* Sr$_{4}$Cd in Pm$\bar{3}$m, cubic: r²SCAN volume 53.7 A^3/atom
* Hf2ZrRh in P4/mmm, +1.6% uniaxial strain along [110]: GGA-PBEsol volume 19.3 A^3/atom
* VRhZn in P4/nmm: HSE volume 13.5 A^3/atom
* YbHgSn in P63mc, +1% biaxial strain in the (0001) plane: r2SCAN+SOC volume 25.7 A^3/atom